Simulation summary

With PBEsol, we obtain for the (100) InAlPAs surface in Pmn2_1 (t_film = 10.2 Å) a VBM depth below vacuum of 5.3 eV.
With rev-vdW-DF2, we obtain for a free-standing 2D crystal of TiCl2 in Fmm2 (2L) a VBM depth below vacuum of 4.4 eV.
Calculations on the (100) Cs2AuBr7 surface in I4/mmm (t_film = 8.0 Å) with BLYP yield a VBM depth below vacuum of 5.9 eV.
With TM, we obtain for the (010) RuSbAs surface in P2_1/c (t_film = 16.1 Å) a VBM depth below vacuum of 4.9 eV.
With r2SCAN+D3(BJ), we obtain for a sheet of NpI3 in Cmcm (2 layers) a VBM depth below vacuum of 5.5 eV.
Calculations on the (010) Pb4SSe3 surface in C2/m (t_film = 10.7 Å) with PBEsol yield a VBM depth below vacuum of 4.5 eV.
With rVV10, we obtain for a free-standing 2D crystal of TiSn4S5Se5 in Cm (2L) (remark: doubtful) a VBM depth below vacuum of 6.0 eV.
With MVS, we obtain for a sheet of Ga2Te5 in Cmc21 (1 layer) a VBM depth below vacuum of 5.4 eV.
With r2SCAN+SOC, we obtain for the (11-20) Sc4C2SbTe surface in P-6m2 (t_film = 6.9 Å) a VBM depth below vacuum of 4.2 eV.
Calculations on the (010) YSbS3 surface in P2_1/m (t_film = 10.1 Å) with vdW-DF3-opt1 yield a VBM depth below vacuum of 5.2 eV.
With rVV10, we obtain for a free-standing 2D crystal of TiSnPtS6 in Cm (2L) (remark: doubtful) a VBM depth below vacuum of 6.3 eV.
Calculations on the (001) surface of SnZnO2 in P-1 (4.4 Å film) with LDA yield a VBM depth below vacuum of 5.6 eV.
With TPSS, we obtain for the (001) PtS2 surface in Fd-3m (t_film = 10.0 Å) a VBM depth below vacuum of 5.7 eV.
With r2SCAN, we obtain for a free-standing 2D crystal of HfTiS2Se2 in Pm (1L) a VBM depth below vacuum of 5.8 eV.
Calculations on the (11-20) MgCd4Te5 surface in R3m (t_film = 4.6 Å) with HSE06 yield a VBM depth below vacuum of 6.0 eV.
With PBEsol, we obtain for the (100) CsRbH2Cl4 surface in I422 (t_film = 3.6 Å) a VBM depth below vacuum of 6.9 eV.
With PBEsol, we obtain for the (001) ScWN3 surface in P2_1/m (t_film = 15.0 Å) a VBM depth below vacuum of 5.4 eV.
With PBEsol, we obtain for a (0001) film of Ge3N4 (about 8 Å thick, with Sb for the outermost N) a VBM depth below vacuum of 5.2 eV.
With HSEsol, we obtain for a thin (11-20)-oriented layer of SrIn2SnO6 (film thickness ~11 Å, plane indexed on the ordered lattice, Se replacing the outermost O atoms) a VBM depth below vacuum of 7.0 eV.
Calculations on the (100) In2Ga2AlAs5 surface in I-4m2 (t_film = 6.2 Å) with HSE06 yield a VBM depth below vacuum of 5.3 eV.
With HSE06, we obtain for the (11-20) Ti2Fe3Sb2 surface in R3m (t_film = 10.4 Å) a VBM depth below vacuum of 4.3 eV.
Calculations on substitutional antimony on the tellurium site (Sb_{Te}) in a sheet of Mo2SSe2Te (x_Sb = 12.5%) with r2SCAN (remark: doubtful) yield a VBM depth below vacuum of 5.5 eV.
With LDA, we obtain for the (11-20) surface of SrZnO2 in R-3m (7.6 Å film) a VBM depth below vacuum of 5.0 eV.
Calculations on the (11-20) surface of LuBiO3 in R3c (5.9 Å film) with r2SCAN yield a VBM depth below vacuum of 5.4 eV.